Calculated properties

Crystal  Space group  Case  Functional  Ionization potential [eV]
yttrium vanadium oxide YVO4  No. 63  (010) face, terminated by half a layer of Y over 2 O, from the bulk band edges  r²SCAN  7.16